Calculated properties

harmonic transition-state theory on rev-vdW-DF2 predicts that the reaction Mo(NH2)I4* → Mo(NH)I4* + H* on Mo/N-terminated β-Mo2N(001) (remark: this method missed its lab check on barriers) has a log10 k_fwd (s⁻¹) at 200 °C of 2.7, a log10 k_fwd (s⁻¹) at 300 °C of 4.6 and a log10 k_fwd (s⁻¹) at 400 °C of 6.0.

r²SCAN-D4//ωB97X-D3(BJ) predicts that the silyl-transfer reaction MoO2F2 + SiHCl3 → MoO2(SiCl3)F + HF in the gas phase (remark: not checked against measurements) has an activation enthalpy at 298 K relative to the separated reactants on the singlet surface of 169.0 kJ mol⁻¹.

scalar-relativistic ωB97M-V gives the P + In system (two neutral atoms in free space) (lowest potential curve found, separated-atom asymptote set to zero) (remark: not checked against measurements) an E_int at R = 0.25 Å of 7878.0 eV, an E_int at R = 0.3 Å of 5249.3 eV, an E_int at R = 0.35 Å of 3642.2 eV, an E_int at R = 0.4 Å of 2557.6 eV, an E_int at R = 0.45 Å of 1841.3 eV and an E_int at R = 0.5 Å of 1360.6 eV.

rev-vdW-DF2//r²SCAN+rVV10 predicts that the reaction O-H* + Hf(MeCp)2Me(OMe) → O-Hf(MeCp)2Me* + MeOH (Hf(MeCp)2Me(OMe) = methoxo(methyl)bis(methylcyclopentadienyl)hafnium) at a full inhibitor layer of acetylacetone (enol) (bound by Hacac + OH* → C5H7O2* + H2O; 3.3 per nm²) on amorphous HfO2 with 6.7 OH/nm² (1.19 nm² supercell) (remark: not checked against measurements; a higher saddle may lie on the way; a lower path may exist; a spectator ligand has slipped on or left its metal; a surface atom is drawn up, over an unknown barrier; an unconfirmed saddle; one patch of a glass that a learned potential made) has an energy of the transition state with respect to the separated reactants of 2.55 eV, an ETS − EIS, with the adsorbed state as initial state (IS) of 3.23 eV and a shift of the transition-state energy by the inhibitor, inhibited less uninhibited surface, each at its best site of 3.04 eV.